DFT results

1. Al5As4Sb (space group No. 82), +0.75% uniaxial strain along [001]: vdW-DF2 calculated smallest direct gap 1.015 eV
2. Al2TeO6 (space group No. 162), +1.5% biaxial strain in the (11-20) plane: HSE calculated smallest direct gap 3.524 eV, hole conductivity effective mass (directional harmonic mean) 0.972 m_e, total energy per atom referenced to zero strain 6.190 meV atom⁻¹, average in-plane stress (tensile positive) 7.340 GPa